Task: estimate the DFT-HSE06 result for HgSiSe (P3m1) (at 2 GPa).
Answer: D(E) averaged from about 0.2 eV below to about 0.2 eV above EF 0.242 states/eV per atom and average Fermi velocity 9.876 10⁵ m/s

Task: estimate the DFT-HSE06 result for MoZn (I4/mmm) (+2% biaxial strain in the (100) plane).
Answer: D(E) averaged from about 0.2 eV below to about 0.2 eV above EF 0.257 states/eV per atom, strain energy Es 11.12 meV atom⁻¹ and average in-plane stress (tensile positive) 5.772 GPa

Q: What does DFT-PBEsol give for trigonal rubidium copper gallium fluoride (RbCuGaF6) (P312) (remark: doubtful: the average over energy may be far from the value at the Fermi level itself, and can even change the other way)?
A: The D(E) averaged from about 0.2 eV below to about 0.2 eV above EF is 0.584 states/eV per atom.

Q: What does DFT-HSE06 give for monoclinic tungsten tin selenide (WSnSe4) (Cm)?
A: The D(E) averaged from about 0.2 eV below to about 0.2 eV above EF is 0.274 states/eV per atom.